Calculated properties

crystal, symmetry, system, theory, remark, electron effective mass [m_0]
Sn4Ge2SeTe5, P3m1, "+3% biaxial strain in the (0001) plane, other dimensions held", DFT (PBEsol), doubtful, 0.21
Ge2SiN4, No. 9, uniaxial strain ε = -1% along [010], DFT-LDA, -, 0.34